Calculations on a Bi-for-Te substitution (next to 3 Ti) in PtTe4Ti (space group P-3m1) (1/16 substitution) with r2SCAN+D3(BJ) (remark: doubtful) yield an average DOS within approximately ±0.4 eV of the Fermi level of 0.359 states/eV per atom.
Calculations on Ba2InTe4 (space group P21/m) with TASK yield an average DOS within approximately ±0.4 eV of the Fermi level of 0.065 states/eV per atom.
Calculations on an Er-for-Y substitution (next to 1 Sn, 6 Y and 7 Zn) in SnY4Zn3 (space group R-3m) (1/16 substitution) with DFT-PBEsol yield an average DOS within approximately ±0.4 eV of the Fermi level of 0.825 states/eV per atom, a spin polarisation in the vicinity of the Fermi level of -15.93 %, a net spin magnetization integrated over the cell of 2.656 μ_B and a largest local spin magnetic moment μ_spin of 2.490 μ_B.
Calculations on Ni3PtSi4 (space group P21/m) with r2SCAN+SOC yield an average DOS within approximately ±0.4 eV of the Fermi level of 0.278 states/eV per atom.
Calculations on MgYAg6 (space group C2/m) with r2SCAN+SOC yield an average DOS within approximately ±0.4 eV of the Fermi level of 0.367 states/eV per atom.
With r2SCAN+D3(BJ)-ATM, we obtain for a neutral Zn monovacancy in Cu7Zn (space group Fm-3m) (simulation box of 32 atoms) an average DOS within approximately ±0.4 eV of the Fermi level of 0.294 states/eV per atom.
Calculations on Cu4Ga6La (space group P-6m2) with r2SCAN+D4 yield an average DOS within approximately ±0.4 eV of the Fermi level of 0.300 states/eV per atom.
With DFT (r2SCAN), we obtain for a neutral Rh vacancy in Mg4Rh2PtAu (space group R-3m) (32-atom cell) an average DOS within approximately ±0.4 eV of the Fermi level of 0.293 states/eV per atom.
With r2SCAN-L, we obtain for Co3Fe3Ga2 (space group Pmmm) an average DOS within approximately ±0.4 eV of the Fermi level of 0.629 states/eV per atom, a spin polarisation in the vicinity of the Fermi level of -32.26 % and a largest local spin magnetic moment μ_spin of 2.764 μ_B.
With mBEEF, we obtain for AuBBa2Pd6 (space group R-3m) an average DOS within approximately ±0.4 eV of the Fermi level of 0.246 states/eV per atom.
Calculations on AgAu12Pt3 (space group P4/mmm) with SG4 yield an average DOS within approximately ±0.4 eV of the Fermi level of 0.371 states/eV per atom.
With hybrid DFT (HSE06), we obtain for Ba2CuIr (space group R3m) an average DOS within approximately ±0.4 eV of the Fermi level of 0.537 states/eV per atom.
With HSEsol, we obtain for Ge4IrRh3Y2 (space group C222) an average DOS within approximately ±0.4 eV of the Fermi level of 0.313 states/eV per atom.
With MS1, we obtain for C2GeHf4Zn (space group P-6m2) an average DOS within approximately ±0.4 eV of the Fermi level of 0.405 states/eV per atom.
With r2SCAN+SOC, we obtain for MgSc3Se8Y3 (space group R-3m) an average DOS within approximately ±0.4 eV of the Fermi level of 0.302 states/eV per atom.
Calculations on a neutral Ag vacancy (site 4 of 4) in AgAl (space group I4mm) (24-atom cell) with DFT (LDA) yield an average DOS within approximately ±0.4 eV of the Fermi level of 0.372 states/eV per atom.
Calculations on FeNiPt2 (space group P4/mmm) with DFT-PBEsol yield an average DOS within approximately ±0.4 eV of the Fermi level of 0.956 states/eV per atom, a spin polarisation in the vicinity of the Fermi level of -51.07 % and a largest local spin magnetic moment μ_spin of 3.172 μ_B.
With HSEsol, we obtain for a neutral Ir monovacancy in AuIr2Te4 (space group Fd-3m) (simulation box of 56 atoms) an average DOS within approximately ±0.4 eV of the Fermi level of 0.371 states/eV per atom.
Calculations on S substituting for O (site 1 of 4) in Nb2TiVO8 (space group Imm2) (1 in 24) with r2SCAN+rVV10 yield an average DOS within approximately ±0.4 eV of the Fermi level of 0.283 states/eV per atom, a spin polarisation in the vicinity of the Fermi level of 65.19 %, a net spin magnetization integrated over the cell of 8.987 μ_B and a largest local spin magnetic moment μ_spin of 1.922 μ_B.
With hybrid DFT (HSE06), we obtain for a neutral Mo-on-Zr antisite defect (site 2 of 2) in MoN2Zr (space group R-3) (simulation box of 48 atoms) an average DOS within approximately ±0.4 eV of the Fermi level of 0.231 states/eV per atom.
With r2SCAN+SOC, we obtain for Li substituting for Pd in YPdZnGe2 (space group I-4m2) (1 in 5) an average DOS within approximately ±0.4 eV of the Fermi level of 0.214 states/eV per atom.
With SOGGA, we obtain for a neutral Nb vacancy (16-fold site) in Ta2Nb4Si5 (space group C2/c) (44-atom cell) an average DOS within approximately ±0.4 eV of the Fermi level of 0.485 states/eV per atom.
Calculations on a Cs-for-Ba substitution in Ba2InO6W (space group Fm-3m) (1/8 substitution) with SG4 yield an average DOS within approximately ±0.4 eV of the Fermi level of 0.539 states/eV per atom.
With DFT-PBEsol, we obtain for an Al-for-Pt substitution (5-fold site) in GaLaPt2 (space group Pnma) (1/16 substitution) an average DOS within approximately ±0.4 eV of the Fermi level of 0.538 states/eV per atom.